Calculated properties

In₄GaP₂As₃ (Imm2, No. 44); DFT-PBEsol; average volume per atom: 25.9 Å3/atom
TiTaC, (112̄0) slab, thickness ≈ 9 Å, V substituted for the outermost Ta; DFT-PBEsol; mean density of states in a window of roughly ±0.2 eV centred on EF: 0.826 states/eV per atom
stishovite (SiO2) (P42/mnm), (001) surface, 12.1 Å film; non-SCC DFTB (tight binding); E_surf: 2.35 J/m2; vs experimental value: SiO2 (phase not stated): mean surface energy = 0.287 J/m² (surface free energy in vacuo)
ZnSnO₃(100) slab (C2/m, No. 12), 19.0 Å thick film; HSE06@PBE; E_vac − E_CBM: 5.35 eV
CdZnSeTe (R3m), (11-20) surface, 10.5 Å film; DFT (LDA); calculated direct gap Eg,dir: 1.175 eV
Ti₂CN(112̄0) slab (R3̄m, No. 166), 4.5 Å thick film; DFT (LDA); E_surf: 3.89 J/m2
FeSnAs(100) slab (Pmn2₁, No. 31), 6.0 Å thick film; revPBE (remark: doubtful); electron work function: 3.88 eV
TiSi₃C₄(112̄0) slab (P3m1, No. 156), 6.3 Å thick film; DFT (LDA); calculated direct gap Eg,dir: 1.040 eV
BiSbSeTe₂, two-dimensional (2D) nanosheet; DFT-PBE; unit cell dimension a: 4.284 Å; thickness excluding van der Waals radii: 7.194 Å
InGaAl₂N₄(112̄0) slab (P3m1, No. 156), 8.1 Å thick film; AM05 (remark: doubtful: it includes the strain energy of another functional's geometry); E_surf: 1.68 J/m2
D1a WNi₄(001) slab, 5.3 Å thick film; DFT-PBE; average nearest-neighbor distance ⟨dNN⟩: 2.458 Å; slab thickness between the outermost nuclei: 3.471 Å; min. internuclear distance: 2.451 Å
SnPbSi₁₀Ge₁₂ (P1, No. 1), neutral Si monovacancy (VSi) (site 5 of 10), 24-atom host supercell, chemical potentials taken from the elemental phases; MACE-MPA-0 (machine-learned potential); energy of formation: 1.49 eV